DFT results

Ba2IrO5 (space group Pnma)
functional: r2SCAN+rVV10
incompressibility: 98 GPa

antiperovskite Ca3GeN
functional: r2SCAN
incompressibility: 61 GPa

Lu3Si4 (space group Cmcm)
functional: r2SCAN+rVV10
incompressibility: 90 GPa

PrNiSi2 (space group Cmcm)
functional: r2SCAN
incompressibility: 120 GPa

strontium nitride (space group Ia-3)
functional: r2SCAN
incompressibility: 55 GPa

Na2MnO3 (space group C2/m)
functional: r2SCAN+U
incompressibility: 114 GPa

Ni2PdSe2 (space group I4/mmm)
functional: r2SCAN
incompressibility: 103 GPa

Ni47AuGe16 (space group I4/mmm)
functional: r2SCAN
incompressibility: 212 GPa

Sr2Pt4SiAs2 (space group I-4m2)
functional: r2SCAN
incompressibility: 111 GPa

SrCaMgSi2O7 (space group P21)
functional: r2SCAN
incompressibility: 93 GPa

Al35SbAs36 (space group P-3m1)
functional: r2SCAN
incompressibility: 92 GPa

sodium lutetium sulfide (space group R-3m)
functional: r2SCAN
incompressibility: 52 GPa